compound & system & functional & remark & change in vacuum level on surface modification, aligned to the potential in the slab interior [eV] \\
\hline
Si(100)-(2×1), with one H on each dimer atom, after replacing 1.7 H per nm² by F & 1.18 nm² cell & RPBE//r²SCAN+rVV10 & r2SCAN+rVV10 missed its lab check on level shifts & 0.36 \\
hydroxylated monoclinic ZrO2(-111), with 4.5 bridging OH per nm², after replacing 4.5 OH per nm² by Cl & 1.33 nm² cell & rev-vdW-DF2//r²SCAN+rVV10 & - & 1.50 \\
hydroxylated monoclinic HfO2(001), with 7.6 bridging OH per nm², after replacing 5.7 OH per nm² by Br & 1.05 nm² cell & rev-vdW-DF2//r²SCAN+rVV10 & - & 1.36 \\
rearranged OH-terminated amorphous SiO2 after adsorption of 2.8 HCl/nm² & in-plane supercell area: 1.45 nm2 & r²SCAN+rVV10 & a rebuilt layer, which a real surface needn't reach; one patch of a glass that a learned potential made & 0.72 \\
AlN(0001) having three Al–NH2 and one Al–NH3 per four top-layer Al atoms, with 1.0 Al–NH2 per nm² then converted to Al–Br & in-plane supercell area: 1.00 nm2 & RPBE//r²SCAN+rVV10 & the polar slab has an unscreened field & 0.57 \\
hydroxylated anatase TiO2(001) with 4.7 terminal OH/nm² after adsorption of 3.1 HCl/nm² & in-plane supercell area: 1.28 nm2 & HSE06//r²SCAN+rVV10 & - & 0.11 \\
β-Si3N4(10-10) with 2.3 HF/nm² adsorbed on the bare surface & in-plane supercell area: 1.32 nm2 & rev-vdW-DF2//r²SCAN+rVV10 & a rebuilt layer, which a real surface needn't reach & -0.27 \\
initially bare wurtzite ZnO(10-10), after adsorbing 3.0 HBr per nm² & 1.34 nm² cell & rev-vdW-DF2//r²SCAN+rVV10 & - & 0.30 \\
surface obtained from bare a-Al2O3 by exchanging 9.9 O per nm² for 2 F apiece & in-plane supercell area: 1.11 nm2 & r²SCAN+rVV10 & a rebuilt layer, which a real surface needn't reach; one patch of a glass that a learned potential made; the slab may be too thin & 1.75 \\
Cl-terminated Si0.5Ge0.5(100)-(2×1) (one Cl per dimer atom) after adsorption of 13.1 O atoms/nm² & in-plane supercell area: 1.23 nm2 & r²SCAN+rVV10 & a rebuilt layer, which a real surface needn't reach; one random arrangement of the alloy; this method missed its lab check on level shifts & -0.65 \\
fluorinated bixbyite In2O3(111), with 3.4 bridging F per nm², after replacing 2.3 O per nm² by 2 F each & in-plane supercell area: 1.78 nm2 & r²SCAN+rVV10 & a rebuilt layer, which a real surface needn't reach & 0.31 \\